Calculated properties

r2SCAN run on Si substituting for Al at the (101)[010] symmetric tilt grain boundary in θ-CuAl2, substituting on the most open Al site, one solute atom per 0.92 nm² (remark: not checked against measurements; a lower structure of the clean boundary exists) finished: segregation energy from a substitutional site in bulk CuAl2 (negative if bound) = 0.22 eV